First-principles data

| Compound | Symmetry | System | Functional | Remark | Result |
|---|---|---|---|---|---|
| InGaZnO4 quenched into the amorphous state at 270 K ps⁻¹ | - | O atom (bonded to 2 In, 1 Ga and 1 Zn at 1.84 to 2.30 Å), pristine, quenched model 2 | LAK on r2SCAN geometries | such values missed their lab check; a learned potential made the glass | quadrupole coupling C_Q of ¹⁷O -2.94 MHz |
| VC (vanadium carbide) | Fm-3m | neutral missing C atom, C chemical potential set to that of the pure element | RPBE on rescaled r2SCAN geometries | not checked against measurements; run without spin, though r2SCAN would give the crystal moments | defect formation energy -0.76 eV |
| adsorbed C6H6 layer on Si-terminated h-MoSi2(10-11) | - | 1.78 nm² surface supercell | RPBE//rev-vdW-DF2 | not checked against measurements | mean adsorption energy per adsorbate (negative if bound) (0.6 per nm²) 0.23 eV; mean adsorption energy per adsorbate (negative if bound) (1.1 per nm²) 0.22 eV; mean adsorption energy per adsorbate (negative if bound) (1.7 per nm²) 0.23 eV; mean adsorption energy per adsorbate (negative if bound) (2.2 per nm²) 0.23 eV; mean adsorption energy per adsorbate (negative if bound) (2.8 per nm²) 0.22 eV; mean adsorption energy per adsorbate (negative if bound) (3.4 per nm²) 0.24 eV |
| initially bare Al(110), after adsorbing 13.3 Br per nm² | - | 0.90 nm² cell | rev-vdW-DF2//r2SCAN+rVV10 | a rebuilt layer, which a real surface needn't reach; r2SCAN+rVV10 missed its lab check on level shifts | work function 5.58 eV; change in work function from the unmodified surface 1.33 eV |
| 4-layer stack of H-MoTe2 in AbA BcB AbA BcB stacking | - | site letters run upward, cations lowercase and anions uppercase, external field D/ε0 measured along the upward surface normal, nuclei fixed | HSE06 on r2SCAN+rVV10 geometries | not checked against measurements | out-of-plane electronic polarizability per area over ε0 (slope of the potential step against the field) 25.01 Å |
| Al substituting for Ti at the coincidence interface of C54 TiSi2(001) with Ta-terminated WC-type TaN(0001) | - | substituting on the most open Ti site, one solute atom per 1.38 nm², matched at 7:19 surface cells, rotated by 4.2°, TaN strained by -1.2% and -1.8%, with a the shortest axis and c the longest | DFT (r2SCAN) | not checked against measurements; an idealized interface, with no sites tried inside the TaN; the host has moments that may be an artifact | segregation energy from a substitutional site in bulk TiSi2 (negative if bound) -1.93 eV |
| GaAl7N8 (gallium aluminum nitride) | Cm | interstitial Co atom, alloy with an ordered atomic arrangement | r2SCAN with HSE06 band edges | a lower state may be missing; a further charge may be stable | highest stable charge 3 e; lowest stable charge -1 e |
| Zr:HfO2, tetragonal P42/nmc, 50% cation-site substitution, dopants ordered into adjacent cation planes in turn perpendicular to the polar-phase b axis | - | unstrained Hf16Zr16O64 supercell | HSE06 on r2SCAN+rVV10 geometries | - | calculated band gap (counting any defect levels) 5.94 eV |
| fluorinated (0001)-oriented alpha-phase Al2O3, fluorine areal density 10.2×10¹⁴ cm⁻² | - | reaction AlCl2* + F* + SiCl4(g) → AlCl3* + SiFCl3(g) at a top Al atom (originally bonded to 3 F and 3 O), restructured surface, 1.37 nm² supercell | HSE06-D3(BJ)//r2SCAN+rVV10 | not checked against measurements; a state may be metastable; the starting site has a lower form; the surface has many rebuilt forms, and lower ones may exist | reaction energy of the ligand's uptake -0.01 eV |
| pre-reaction complex of the gas-phase reaction HfI4 + HOSiH2OSiH2OH → Hf(OSiH2OSiH2OH)I3 + HI | - | singlet; path: proton relay through the neighboring OH; second reactant: a molecular model of a pair of neighbouring silanols; surface modeled: silica | ωB97X-D3(BJ) | - | Hf-I distance (bond that the reaction breaks) 2.80 Å; Hf-I Mayer bond order (bond that the reaction breaks) 0.91; H-O distance (bond that the reaction breaks) 0.97 Å; H-O Mayer bond order (bond that the reaction breaks) 0.88; Hf-O distance (bond that the reaction forms) 2.32 Å; Hf-O Mayer bond order (bond that the reaction forms) 0.36 |
| gas-phase reaction GaMe2(NC4H8) → GaMe2 + NC4H8 | - | NC4H8: pyrrolidino | ωB97M(2)//PBE0-D3(BJ) | not checked against measurements | bond dissociation enthalpy at 298 K 337.8 kJ/mol |
| O vacancy near the amorphous Al2O3/amorphous SiO2 interface | - | layer: amorphous Al2O3, distance from interface 1: 4.4 Å, bonded atoms: 3 Al | DFT (r2SCAN) | one site in one model; includes a wider rearrangement of the stack; not converged with the cell's size; a lower structure may be missing; the same calculation in HSE06 missed its lab check | effective correlation energy U (charge +1) -0.21 eV |
| hydroxylated hexagonal La2O3(0001), with 10.0 OH per nm² | - | reaction aniline → NHPh* + H* (by N-H scission), 1.20 nm² cell | optB88-vdW//r2SCAN+rVV10 | r2SCAN+rVV10 missed its lab check on barriers; the slab has a lower form; the surface has many forms, and lower ones may exist | transition-state energy (relative to the separated reactants) -0.71 eV |
| PtSi | Pnma | (110) surface, outer planes as cut: Si/Pt/Pt/Si at depths of 0.0/0.5/0.6/1.1 Å, axes: 5.7 × 3.6 × 6.0 Å | r2SCAN+rVV10//rev-vdW-DF2 | not checked against measurements | surface energy 1.77 J/m2 |
| SiMe4 adsorbed on bare α-quartz SiO2(0001), closed by siloxane bridges | - | adsorbed without dissociation, 0.70/nm² | rev-vdW-DF2//r2SCAN+rVV10 | not checked against measurements | adsorption energy (negative if bound) -0.28 eV |
| the reaction N(CH3)2* + H2O2* → HN(CH3)2* + OOH* on W(110) | - | - | harmonic transition-state theory on rev-vdW-DF2 | this method missed its lab check on barriers; only an estimate, as no saddle converged; a reactant or product has no intact minimum | log10 of the backward rate constant in s⁻¹ (300 °C, per site at unit coverages) 6.5 |
| Si(100)-(2×1) passivated with one H per dimer atom (two per dimer) | - | etch step (*Si)SiCl3 + Cl(g) → *Si• + SiCl4(g) (Cl• breaking the last Si-Si back bond; once the site has reacted with 2 HCl), surface unit cell of 1.18 nm² | r2SCAN+rVV10 | not checked against measurements; its electronic state is in doubt | desorption energy of the gaseous product 0.34 eV |
| wurtzite GaN | P63mc | interstitial Rh, net spin 2 μB at charge +1 and 1 μB at charge 0 | DFT (r2SCAN) | such values missed their lab check | relaxation energy (charge +1, from the geometry of charge 0) 0.68 eV |
| gas-phase electron-impact dissociative ionization e + CH2SH → H2CS⁺ + H + 2e | - | parent molecule: sulfanylmethyl radical | PBE0-D3(BJ)//ωB97X-D3(BJ) | not checked against measurements | thermochemical threshold energy at 0 K 11.20 eV |
| bare Ru(0001) | - | Cl atom (in ClGa; bonded to Ga) of reacted GaCl3 (split into ClGa (on Ru) and 2 × Cl (on Ru)), coverage 0.99 per nm² | PBEsol ΔSCF on r2SCAN+rVV10 geometries | its lab check passed, but had no case like this; other products may be lower; a charge-transfer final state, so the main line may lie higher | core-level Cl 2p3/2 binding energy (from the Fermi level, calibrated to one measured line) 198.31 eV |
| tetragonal rutile SnO2 | - | interstitial C atom, at the chemical-potential limit giving the lowest formation energy, Δμ(C) = 0 eV (elemental reference) | r2SCAN with HSE06 band edges + a hydrogenic model with r2SCAN's band mass | a lower state may be missing; not checked against measurements | formation energy with Fermi level at valence band top (charge +1) 2.50 eV; formation energy with Fermi level at valence band top (charge 0) 5.32 eV |
| non-crystalline HfO2 with 6.7 surface OH groups per square nanometer | - | reaction Hf(NMe2)4 → HfC8H24N4(H)* (in which the surface's O-H bond parts, with what it took from the surface in brackets; Hf(NMe2)4 = tetrakis(dimethylamido)hafnium) at a full inhibitor layer of butanethiol (bound by BuSH + OH* → C4H9S* + H2O; 3.3 per nm²), less one molecule per cell,, 1.19 nm² surface unit cell | optB88-vdW//r2SCAN+rVV10 | not checked against measurements; from a constrained structure, not a true saddle; one patch of a glass that a learned potential made | transition-state energy (relative to the separated reactants) -1.14 eV; shift of the transition-state energy by the inhibitor (inhibited less uninhibited surface, each at its best site) 1.14 eV |
| the gas-phase reaction MoBr4 + NH3 → MoBr3(NH2) + HBr | - | - | transition-state theory on CCSD(T)//PBE0-D3(BJ) | not checked against measurements; the barrier from the reactants' complex may be much higher | log10 of the rate per molecule in s⁻¹ under 100 Pa of the co-reactant (200 °C) -3.8; log10 of the rate per molecule in s⁻¹ under 100 Pa of the co-reactant (300 °C) -2.5; log10 of the rate per molecule in s⁻¹ under 100 Pa of the co-reactant (400 °C) -1.5 |
| H-elimination step cyclo[C(CHCH3)CHCHCHCH]* → cyclo[C(CHCH2)CHCHCHCH]* + H* on an Mo(110) slab | - | - | RPBE//rev-vdW-DF2 | - | activation barrier from the adsorbed reactant 0.39 eV; energy of the transition state relative to the gas-phase reactant -1.42 eV |